First-principles data

We ran r²SCAN on a Zn atom (bonded to 4 O; 2.47 Å from the defect) at interstitial H (charge +1; as a hydroxyl; nearest metals Zn at 2.5 Å, In at 2.6 Å, Zn at 2.6 Å, In at 2.8 Å and In at 3.0 Å) in low-density non-crystalline InGaZnO4 (mass density 4.75 g/cm³) (remark: not checked against measurements; a learned potential made the glass; without the cell's charged background, about 0.2 eV higher per unit of positive charge; with the core hole its sign may differ) and found that its Zn 1s binding energy shift without final-state effects, relative to the Zn average in the defect-free film is 0.62 eV and its initial-state Zn 1s core-level binding energy shift relative to the same atom in the defect-free structure is 0.44 eV.

When a Zn atom (neighbours O at 1.93, 1.99, 2.05 and 2.08 Å; nearest metal Ga at 2.88 Å; 2.45 Å from the defect) at interstitial H (charge +1; as a hydroxyl; nearest metals Ga at 2.4 Å, Ga at 2.4 Å, Zn at 2.4 Å, Ga at 2.7 Å and Zn at 2.8 Å) in amorphous In-Ga-Zn oxide (In:Ga:Zn = 1:2:1) is calculated with r²SCAN (remark: not checked against measurements; a learned potential made the glass; without the cell's charged background, about 0.2 eV higher per unit of positive charge; with the core hole its sign may differ), the Zn 1s binding energy shift without final-state effects, relative to the Zn average in the defect-free film is 0.23 eV and the initial-state Zn 1s core-level binding energy shift relative to the same atom in the defect-free structure is 0.35 eV.

We ran r²SCAN on a Zn atom (bonded to 4 O; 3.84 Å from the defect) at an O vacancy holding one H (charge +1; as H on metal; the missing O was bonded to 3 In; nearest metals In at 2.1 Å, In at 2.3 Å, In at 2.6 Å, In at 2.9 Å and In at 3.3 Å) in amorphous 5:1:6 indium-gallium-zinc oxide (remark: not checked against measurements; a learned potential made the glass; without the cell's charged background, about 0.2 eV higher per unit of positive charge; with the core hole its sign may differ) and found that its Zn 1s binding energy shift without final-state effects, relative to the Zn average in the defect-free film is 0.03 eV and its initial-state Zn 1s core-level binding energy shift relative to the same atom in the defect-free structure is 0.00 eV.

When a Zn atom (bonded to 4 O; 2.46 Å from the defect) at interstitial H (charge +1; as a hydroxyl; nearest metals Zn at 2.5 Å, In at 2.6 Å, Ga at 2.6 Å, In at 3.3 Å and Ga at 3.4 Å) in amorphous In-Ga-Zn oxide (In:Ga:Zn = 4:2:3) is calculated with r²SCAN (remark: not checked against measurements; a learned potential made the glass; includes a lasting rearrangement of the glass; without the cell's charged background, about 0.2 eV higher per unit of positive charge; with the core hole its sign may differ), the Zn 1s binding energy shift without final-state effects, relative to the Zn average in the defect-free film is 0.21 eV and the initial-state Zn 1s core-level binding energy shift relative to the same atom in the defect-free structure is -0.14 eV.